Crystal & Symmetry & Method & Result \\
\hline
tetragonal ordered CdS0.8Te0.2 & I-4m2, #119 & PET-MAD-S 1.6 (machine-learned potential) & volume 27.1 Å^3/atom \\
trigonal Al2Cr2K2O7 & P-3m1, #164 & PBE+U & net magnetic moment μ 0.00 μB per atom \\